transition-state theory on r²SCAN+rVV10 gives the reaction [C6H6N]H* + Ru(EtCp)2 → [C6H6N]Ru(EtCp)* + EtCpH (Ru(EtCp)2 = bis(ethylcyclopentadienyl)ruthenium) at a full inhibitor layer of aniline (bound by aniline → aniline*; 3.3 per nm²) on amorphous HfO2 surface with 6.7 F atoms per nm² (1.19 nm² supercell, gas pressure 10 Pa) (remark: not checked against measurements; a higher saddle may lie on the way; a spectator ligand has slipped on or left its metal; one patch of a glass that a learned potential made; the slab has a lower form; with estimated vibrations) an Arrhenius activation energy for reaction from the adsorbed state (250 °C) of 4.39 eV, a log10 of the prefactor of the reaction from the adsorbed state in s⁻¹ at 250 °C of 13.3, a log10 k_fwd (k_fwd in s⁻¹, adsorbed reactant) at 250 °C of -28.9, a log10(k_−1/s⁻¹) for the reverse step at 250 °C of 5.4 and a log10 of the reactive sticking coefficient at 250 °C of -40.0.
transition-state theory on r²SCAN+rVV10 predicts that the reaction [C3H2N2]H* + HfCl4 → [C3H2N2]HfCl3* + HCl at a full inhibitor layer of imidazole (bound by imidazole → C3H3N2* + ½ H2; 6.1 per nm²) on clean W(110) surface (1.48 nm² supercell, gas pressure 10 Pa) (remark: not checked against measurements; with estimated vibrations) has an Arrhenius activation energy for reaction from the adsorbed state (250 °C) of 1.98 eV, a log10 of the prefactor of the reaction from the adsorbed state in s⁻¹ at 250 °C of 13.1, a log10 k_fwd (k_fwd in s⁻¹, adsorbed reactant) at 250 °C of -6.0, a log10(k_−1/s⁻¹) for the reverse step at 250 °C of 10.7 and a log10 of the reactive sticking coefficient at 250 °C of -13.8.
transition-state theory on rev-vdW-DF2//r²SCAN+rVV10 gives the reaction [C4H9S]* + AlH3(NMe3) → H* + [C4H9S]AlH2(NMe3) (AlH3(NMe3) = trihydrido(trimethylamine)aluminium) at a full inhibitor layer of butanethiol (bound by BuSH → C4H9S* + ½ H2; 6.1 per nm²), less one molecule per cell, on clean Cu(111) surface (1.48 nm² supercell, gas pressure 10 Pa) (remark: not checked against measurements; from a constrained structure, not a true saddle; the top may be a constrained point on the way into the layer; with estimated vibrations) an Arrhenius activation energy for reaction from the adsorbed state (250 °C) of 0.49 eV, a log10 k_fwd (k_fwd in s⁻¹, adsorbed reactant) at 250 °C of 7.4, a log10(k_−1/s⁻¹) for the reverse step at 250 °C of 2.9 and a log10 of the reactive sticking coefficient at 250 °C of -6.7.
transition-state theory on rev-vdW-DF2//r²SCAN+rVV10 predicts that the reaction MoCl5 → MoCl4* + Cl* at a full inhibitor layer of aniline (bound by aniline → C6H6N* + ½ H2; 4.0 per nm²) on (2×2)-O/Ru(0001) with 1/4 ML of O at hcp sites (1.76 nm² supercell, gas pressure 10 Pa) (remark: not checked against measurements; each molecule is taken to wait as the bound ion; from a constrained structure, not a true saddle; the adsorbed precursor is ionized, so this holds only at about one per cell; the top may be a constrained point on the way into the layer; with estimated vibrations) has an Arrhenius activation energy for reaction from the adsorbed state (400 °C) of 0.80 eV, a log10 k_fwd (k_fwd in s⁻¹, adsorbed reactant) at 400 °C of 6.0 and a log10 of forward reaction events per site per second at 400 °C, disregarding the reverse reaction of 1.9.
transition-state theory on r²SCAN+rVV10 predicts that the reaction Ru(EtCp)2 → RuC14H17* + H* (Ru(EtCp)2 = bis(ethylcyclopentadienyl)ruthenium) at a full inhibitor layer of aniline (bound by aniline → C6H6N* + H*; 1.4 per nm²) on dried amorphous SiO2, with strained, exposed Si and 1.4 free OH per nm² (1.45 nm² cell, gas at 10 Pa) (remark: not checked against measurements; one patch of a glass that a learned potential made; the slab has a lower form; with estimated vibrations) has an Arrhenius activation energy for reaction from the adsorbed state (250 °C) of 2.39 eV, a log10 of the prefactor of the reaction from the adsorbed state in s⁻¹ at 250 °C of 11.1, a log10 k_fwd (k_fwd in s⁻¹, adsorbed reactant) at 250 °C of -12.0, a log10(k_−1/s⁻¹) for the reverse step at 250 °C of 3.0 and a log10 of forward reaction events per site per second at 250 °C, disregarding the reverse reaction of -17.9.
transition-state theory on rev-vdW-DF2//r²SCAN+rVV10 predicts that the reaction [C4H9S]* + AlH3(NMe3) → H* + [C4H9S]AlH2(NMe3) (AlH3(NMe3) = trihydrido(trimethylamine)aluminium) at a full inhibitor layer of butanethiol (bound by BuSH → C4H9S* + ½ H2; 5.6 per nm²) on pristine TiN(100) (1.78 nm² supercell, gas pressure 10 Pa) (remark: not checked against measurements; a higher saddle may lie on the way; from a constrained structure, not a true saddle; the reference layer relaxed to a lower form; the top is only an upper limit; the top may be a constrained point on the way into the layer; with estimated vibrations) has an Arrhenius activation energy for reaction from the adsorbed state (250 °C) of 2.04 eV, a log10 k_fwd (k_fwd in s⁻¹, adsorbed reactant) at 250 °C of -7.2 and a log10 of the reactive sticking coefficient at 250 °C of -22.1.
transition-state theory on HSE06-D3(BJ)//r²SCAN+rVV10 predicts that the reaction [C8H18O3P]* + Ru(tmm)(CO)3 → [C8H18O3P]Ru(tmm)(CO)2* + CO (Ru(tmm)(CO)3 = tricarbonyl(trimethylenemethane)ruthenium) at a full inhibitor layer of octylphosphonic acid (bound by OctPO3H2 + NH2* → PC8H18O3* + NH3; 4.3 per nm²), less one molecule per cell, on amorphous Si3N4 with 4.3 NH2 and 4.3 NH per nm² (1.16 nm² cell, gas at 10 Pa) (remark: not checked against measurements; a lower path may exist; a structure isn't fully relaxed; energies may be too low, as the slab itself rearranged; from a constrained structure, not a true saddle; its edge-sharing tetrahedra may be unusually reactive; one patch of a glass that a learned potential made; the reference layer relaxed to a lower form; the slab has a lower form; with estimated vibrations) has an Arrhenius activation energy for reaction from the adsorbed state (250 °C) of 5.30 eV, a log10 k_fwd (k_fwd in s⁻¹, adsorbed reactant) at 250 °C of -37.6 and a log10 of the reactive sticking coefficient at 250 °C of -49.8.